[r2SCAN meta-GGA] AlTi4Sb, (110)-oriented slab, about 10 Å thick (on the ordered crystal's own axes), with Ta for the outermost Ti: density of states N(E) averaged over approximately EF ± 0.2 eV = 1.048 states/eV per atom
[r2SCAN meta-GGA] Zn2Cd3S2Se3 in R3m, No. 160: volume = 24.9 A^3/atom
[DFT-LDA] CuTiSb in I4/mmm, No. 139: density of states N(E) averaged over approximately EF ± 0.2 eV = 0.572 states/eV per atom
[r2SCAN meta-GGA] Ga6PdNi3Ca in Amm2, No. 38: mean separation ⟨d⟩ between nickel and its 8 closest neighbors = 2.502 Å
[AM05] NiCo4Nb in F-43m, No. 216, neutral Nb_Ni, 24-atom cell: density of states N(E) averaged over approximately EF ± 0.4 eV = 1.504 states/eV per atom, spin polarization near the Fermi level = -37.80 %, maximum atom-resolved spin moment = 0.890 Bohr magnetons
[r2SCAN+SOC] In3AuPd5 in P63/mcm, No. 193, Zn_Pd (14-fold site), 1 in 20: density of states N(E) averaged over approximately EF ± 0.4 eV = 0.343 states/eV per atom
[r2SCAN meta-GGA] LaY4Se5 in R-3m: E_form = -2.08 eV/atom
[MS1] CsSrCl3 in P4/mbm, (100) surface, 11.6 Å film: electron affinity (EA) = 1.60 eV
[HSE06 hybrid DFT] BiAg4Li2Rb6Sb3 in Cm, No. 8: ρ = 4.389 g/cm^3, nearest-neighbor distance averaged over all atoms = 3.092 Å, unit-cell edge length a = 14.03 Å, cell length b = 12.19 Å, unit-cell edge length c = 9.079 Å, conventional-cell β = 131.7 deg
[GGA-PBEsol] Ca2SrTeO6 in R-3, No. 148, H_O, 1 in 18: computed largest energy gap near the Fermi level = 2.087 eV, computed gap between the highest occupied and lowest unoccupied levels = 0.297 eV
[HSE06 hybrid DFT] ZnCaBa(100) surface in P4/nmm, No. 129, 9.6 Å film: electron work function = 2.68 eV
[HSE06+BSE] ScLaO4 in Cm, No. 8 (remark: doubtful): exciton binding energy (lowest direct state) = 1.286 eV, first bright exciton energy EX = 3.968 eV
[GGA-PBEsol] BaSrGa4Te8 in C222 (remark: doubtful: the gap is so narrow that the bands may be inverted): hole effective mass (harmonic mean over directions) = 0.266 m₀
[HSE06 hybrid DFT] NbTa2TiC4(110) surface in P4mm, No. 99, 6.6 Å film (remark: doubtful): electron work function = 3.37 eV
[r2SCAN meta-GGA] BiMg8(100) surface in I4/mmm, No. 139, 9.7 Å film: nearest-neighbor distance averaged over all atoms = 3.143 Å, geometric slab thickness excluding atomic radii = 8.096 Å, separation of the closest pair of atoms = 3.115 Å
[r2SCAN meta-GGA] ScOCl, Te_Cl in a sheet, 1 in 8 (remark: doubtful): electron affinity (EA) = 5.81 eV
[DFT-LDA] AgAl7 in R-3m, neutral H interstitial, 32-atom cell: density of states N(E) averaged over approximately EF ± 0.4 eV = 0.339 states/eV per atom
[mBEEF] Ga3InAu4Sr2 in P-4m2, No. 115: density of states N(E) averaged over approximately EF ± 0.4 eV = 0.418 states/eV per atom
[GGA-PBEsol] Cr23C6 in Fm-3m, No. 225, Au_Cr (4-fold site), 1 in 23: density of states N(E) averaged over approximately EF ± 0.4 eV = 0.866 states/eV per atom
[SevenNet-0 (machine-learned potential)] WMo5Al2 in P-4m2, neutral Mo-on-Al antisite, 32-atom cell, from the pure elements: defect formation enthalpy ΔHf = 0.76 eV
[GGA-PBEsol] delafossite CuYO2 in R-3m, No. 166, S_O, 1 in 26: substitutional energy = 2.87 eV
[r2SCAN meta-GGA] BeHg2Te3 in Cmc21: E_form = -0.27 eV/atom
[MACE-MPA-0 (machine-learned potential)] GaOsNbMg in F-43m, No. 216: lowest optical phonon frequency at Γ (imaginary shown as negative) = 135.4 cm-1
[r2SCAN meta-GGA] Li3PTe4 in Pmn21: average electron effective mass = 0.61 m₀